Y2O2Se (P-3m1)
functional: HSE06
net spin moment: 0.0 μB/atom

YAl3C3 (yttrium aluminum carbide) (P6_3/mmc)
functional: r²SCAN
volume: 12 Å^3/atom

Sr3NbO6 (P21/c)
functional: r²SCANh
remark: the magnetic order is undecided
net spin moment: 0.1 μB/atom

SrBi2Te4 (strontium bismuth telluride) (R-3m)
functional: HSE06+D3
remark: with a line 73% as strong at 52 cm⁻¹
HSE06 Raman shift of the most intense line: 120 cm^-1

intermetallic Li2CuSn (F-43m)
functional: r²SCAN
plasma energy (minimum over polarisation directions): 6.81 eV
principal plasma energy ratio ħω_p,mid/ħω_p,max: 1
solar-weighted absorptance of a planar surface: 29 %
daylight transmittance at a film thickness of 10 nm: 88 %
−Re(ε)/Im(ε) at a wavelength of 633 nm: 3.96
reflectance (633 nm): 83 %

rocksalt ScAs (Fm-3m)
functional: r²SCAN
r2SCAN square-wire resistivity ρ (w = 8 nm, T = 300 K, any SOC correction included): 68.4 μΩ-cm
electron mean free time in the Drude model at 300 K: 40.3 fs
ρph(77 K) from Ziman's formula (r2SCAN, with any SOC correction): 1.77 μΩ-cm
r2SCAN plasma frequency: 2.60 eV
temperature coefficient of the phonon-limited resistivity at 300 K (r2SCAN, with any spin-orbit correction): 0.391 % per K
r2SCAN electrical resistivity anisotropy ratio (max/min, including any SOC correction): 1.00

intermetallic HoFeRu (Imma)
functional: r²SCAN
G: 44 GPa
modulus of elasticity in tension: 119 GPa

B19 WIr (Pmma), wavelength: 555, thickness: 200
functional: PBEsol
colour coordinate b*: -4
C* value in CIELAB colour space: 4
solar-weighted absorptance of a planar surface: 41 %
daylight transmittance at a film thickness of 200 nm: 0.00 %
energy width of the hyperbolic regime: 0.00 eV
difference in reflectivity between polarization directions at a wavelength of 555 nm: 11 points